DFT results

Q: What does HSE06 give for La(Hf)-La(Hf) in monoclinic HfO2 (charge -1, spin 1/2, about C1 symmetry, nucleus: O with 3 Hf at 2.06 to 2.13 Å, 2.51 Å from the atom with the most spin) (remark: this charge is never the stable one; the sign means little, as η is near 1)?
A: The nuclear quadrupole coupling constant of ¹⁷O is -1.18 MHz and the η_EFG is 0.96.